Crystal	Space group	Case	Theory	Remark	Result
MgBeAl2Si2N6	P1	-	fully quasi-harmonic phonons in HSE06 (with r²SCAN's k-mesh correction)	-	mean linear thermal expansion at 300 K in the full quasi-harmonic approximation by HSE06 3.9 10⁻⁶/K
(103)-oriented Cs8PdI6 surface	P4/mmm	-	r²SCAN+rVV10	-	surface energy 0.21 J/m²
CsWS3	Immm	-	DFT-HSE06	-	computed least direct gap 2.49 eV
(0001)-oriented KTaWMoSe6 surface	P-6	-	r²SCAN+rVV10	-	surface energy 0.33 J/m²
Zr5Pt2In4	Pbam	-	DFT-r2SCAN	-	formation energy -0.70 eV per atom
MgNi2Sb	Fm-3m	-	DFT-r2SCAN	-	formation energy -0.20 eV per atom
Ba7PbCu4Ir4O24	P2	-	r²SCAN+U	-	largest atomic moment 1.10 μB; magnetisation 0.00 T; lead of parallel spins over the best other order -21 meV per magnetic atom
Li8Ag32IF39	P4	-	DFT-r2SCAN	-	formation energy -1.51 eV per atom
Mn2Rh2Sb	P-3m1	-	DFT-r2SCAN	-	formation energy -0.33 eV per atom
TaAu2	I4/mmm	-	DFT-r2SCAN	-	density 18.09 g/cm³; energy above competing phases 20 meV/atom; cohesive energy 5.01 eV/atom; states at Fermi level 0.38 per eV per atom
KMo2O5	Immm	-	r²SCANh	-	volume 14.0 Å³ per atom
MnGeO4	P4_2/m	-	DFT-HSE06	-	computed band gap 3.39 eV
Nb2Mo2O11	C2/m	-	r²SCAN+rVV10	-	formation energy -2.45 eV per atom
Fe4CoAl	P4/mmm	-	DFT-r2SCAN	-	largest atomic moment 2.91 μB; magnetisation 1.97 T; size of the spin polarisation at Fermi level 47 %; lead of parallel spins over the best other order 5 meV per magnetic atom
V2Si4O13	C2	-	r²SCANh	-	computed band gap 3.91 eV
NiSn2	Fm-3m	(111) surface, slab: large	RPBE	-	adsorption energy of H by RPBE 0.16 eV; adsorption energy of CO by RPBE -0.61 eV; adsorption energy of H less that of CO by RPBE 0.77 eV
MnFe2Co3	P4/mmm	-	DFT-r2SCAN	-	formation energy -0.23 eV per atom
LaCo4AlO3N	P4mm	-	DFT-r2SCAN	the magnetic order is undecided	magnetic moment 0.70 μB per atom
NbVN3	Cmcm	(001) surface	DFT-r2SCAN	-	work function 4.34 eV
Fr2Sc4O7	P2_1/c	-	r²SCAN+rVV10	-	formation energy -3.28 eV per atom
EuSn(BO3)2	R-3	-	DFT-r2SCAN	-	computed band gap 0.00 eV
Ag3Au8	C2/m	(112) surface	DFT-r2SCAN	-	surface energy 0.98 J/m²
Li3GaN2	Ia-3	-	DFT-r2SCAN	-	formation energy -0.66 eV per atom
Al2Te2Se	Cmc2_1	-	r²SCAN+rVV10	-	density 4.32 g/cm³; energy above competing phases 31 meV/atom; cohesive energy 3.69 eV/atom